Calculated properties

Within PW6B95-D3(BJ)//ωB97X-D3(BJ), the gas-phase ligand exchange Nb((CH3)3CN)(N(CH3)2)3 + SiH2I2 → Nb((CH3)3CN)(N(CH3)2)2I + SiH2IN(CH3)2 (remark: not checked against measurements) is found to have a reaction enthalpy at 298 K of -93.8 kJ/mol.

A surface Al atom (bonded to 5 O, and to Cl of the adsorbate; 1.7 Å below the adsorbate-free surface's top heavy atom; one of 2 alike) beside intact adsorbed HfCl4 on hydroxylated α-Al2O3(1-102), with 4.1 terminal OH and 4.1 bridging OH per nm² (coverage 0.82 per nm²) was studied in HSE06 ΔSCF on r2SCAN+rVV10 geometries (remark: its lab check passed, but had no case like this; a bond of the surface opens), where its core-level Al 2p3/2 binding-energy shift (relative to the substrate's own line) equals 0.09 eV.

the second transition state in the aqueous cleavage of the Si-H bond of SiH(OH)2-H by HF2⁻ (3 further explicit waters, etchant at 1 mol/L, associative path; at this point: Si-H breaks and H transfer) was studied in B3LYP-D4/C-PCM, where its Si-H distance (bond to the leaving group) equals 1.818 Å and its magnitude of the imaginary frequency equals 497 cm-1.

A C substitutional on O neighboring a F substitutional on O in HfZrO₄ (Pc) (polar orthorhombic phase, Hf and Zr in alternate (001) planes, charge -2, spin 1/2, on the O site with 1 Hf and 2 Zr at a mean 2.11 Å and the O site with 2 Hf and 2 Zr at a mean 2.19 Å, about C1 symmetry, nucleus: Hf with 7 O at 2.03 to 2.26 Å, 3.38 Å from the atom with the most spin) was studied in DD-PBE0 on HSE06 geometries, where its net spin on the atom (in its Voronoi cell) equals 0.020 electrons.

Within HSE06 at r2SCAN's lattice, a N substitutional on As neighboring a Te substitutional on As in zinc blende GaAs (charge +1, Cs symmetry, local vibrational mode: the 3rd highest of 3) is found to have a harmonic wavenumber (64-site cell, one k-point) of 443 cm-1.

Within r2SCAN+rVV10, the reaction O-SiHCl2* + OH → O-SiCl2(OH)* + H (ligand's substitution by a radical; following O-H* + SiHCl3 → O-SiHCl2* + HCl; the grafted Si is bonded to one O of the surface) on α-cristobalite SiO2(101) with 4.9 single silanols per nm² (1.63 nm² cell) is found to have a length of the new Si-O bond in the product of 1.62 Å.

the reaction Si₃H₈* → SiH₃SiH₂* + SiH₃* on Si-terminated TaSi₂(101̄2) precovered with 7.9 CH₃ per nm² (lateral cell area: 1.53 nm²) was studied in harmonic transition-state theory on optB88-vdW//rev-vdW-DF2 (remark: the same calculation in rev-vdW-DF2 missed its lab check on clean surfaces' barriers; the surface itself rearranges; the layer rearranges into a higher form than its reference, and a lower one may exist; an adsorbed state may be short-lived; the layer has a lower arrangement that the search missed; counts from the reactant's rearranged layer; the top may be too high, as its layer is in a higher form than the reactant's; further bonds break past the saddle), where its log10 of the backward rate constant in s⁻¹ (300 °C, per site at unit coverages) equals -3.0.

Within ωB97X-D3(BJ), the gas-phase ligand exchange SiH(N(CH3)2)3 + Zn(C2H5)2 → SiH(CH2CH3)(N(CH3)2)2 + Zn(N(CH3)2)(C2H5) is found to have a reaction entropy at 298 K and 1 bar of 20.3 J/(mol K) and a zero-point contribution to the reaction enthalpy of -0.4 kJ/mol.

the transition state of the gas-phase oxidative addition WCp2 + HF → WHCp2F (triplet PES) was studied in ωB97X-D3(BJ), where its magnitude of the imaginary frequency equals 842 cm-1, its total Hirshfeld charge on the first reactant's atoms equals 0.42 e and its net spin population on the first reactant's atoms equals 1.83.

Within HSE06, Si on Hf's site next to Ti on Hf's site in monoclinic HfO2 (P21/c) (charge -1, spin 1/2, about C1 symmetry, nucleus: O with 1 Ti at 2.12 Å and 3 Hf at 2.13 to 2.21 Å, 2.12 Å from the atom with the most spin) is found to have a principal ¹⁷O hyperfine value (smallest in size) of -1.96 MHz, a principal ¹⁷O hyperfine value (middle in size) of 4.56 MHz, a principal ¹⁷O hyperfine value (largest in size) of 5.26 MHz and a core-polarization part of the isotropic ¹⁷O hyperfine coupling of 0.49 MHz.

Pd on Bi's site in rhombohedral Bi2Te3 (R-3m) was studied in DD-RSH-CAM (remark: spin-orbit coupling matters here, and is left out; less sure for a partly filled d or f shell; a charge may not be stable; this method missed its lab check), where its transition level above valence band (-2/-3) equals 0.57 eV and its transition level below conduction band (-2/-3) equals 0.12 eV.

The band of the O-H stretch of OH bonded to Hf and Si (one mode per cell) at the reacting site before the step O-H* + O-HfCl3* → (O)2HfCl2* + HCl (earlier: HfCl4 binds at O-H and loses Cl as HCl) on OH/H-terminated Si(100)-(2×1) (one of each per dimer, all OH on the same side of the dimer row) (A_cell = 1.2 nm²) was studied in r2SCAN+rVV10 (remark: not checked against measurements), where its infrared intensity (per cell, field normal to the surface) equals 17 km/mol.

a bilayer of MoSiGeN4 (N-Si-N-Mo-N-Ge-N from the bottom) on MoSi2N4 in AbBcBbA AbBcBbA stacking (stacking listed bottom to top, anions in uppercase, layers strained to a common in-plane lattice constant) was studied in optB86b-vdW (remark: not checked against measurements), where its energy relative to AbBcBbA BcCaCcB stacking equals 61.20 meV per unit cell, its interlayer spacing between the facing atomic planes equals 3.477 Å and its electrostatic potential step (vacuum above minus below) equals -569.0 mV.

Within PBE0-D3(BJ), the gas-phase reaction Ga(C5Me5) → Ga + C5Me5 (remark: not checked against measurements) is found to have a reaction entropy at 298 K and 1 bar of 140 J/(mol K).

a free-standing (-111) film of 6 cation layers cut from monoclinic (P21/c) Hf0.5Zr0.5O2 (Hf and Zr in alternate planes, bare, doped with 1 Ba for Hf and 1 O vacancy per 44 Å² cell, dopants in the second cation layer) was studied in r2SCAN+rVV10 (remark: not checked against measurements), where its mean change on doping in the bond vectors of cation layer 1 (counted from the face near the dopants) equals 0.76 Å, its mean change on doping in the bond vectors of cation layer 2 (counted from the face near the dopants) equals 0.83 Å, its mean change on doping in the bond vectors of cation layer 3 (counted from the face near the dopants) equals 0.21 Å, its mean change on doping in the bond vectors of cation layer 4 (counted from the face near the dopants) equals 0.05 Å, its mean change on doping in the bond vectors of cation layer 5 (counted from the face near the dopants) equals 0.02 Å and its mean change on doping in the bond vectors of cation layer 6 (counted from the face near the dopants) equals 0.01 Å.

Within RPBE on r2SCAN+rVV10 geometries, a single Fe adatom on freestanding graphene with a four-atom hole (one C and its three neighbours) passivated by one H per rim atom (6 rim atoms) (remark: the same calculation in r2SCAN+rVV10 missed its lab check) is found to have an energy relative to the free atom (at the transition state for passing through) of -0.73 eV and an energy relative to an adatom on the pristine sheet (at the transition state for passing through) of -0.75 eV.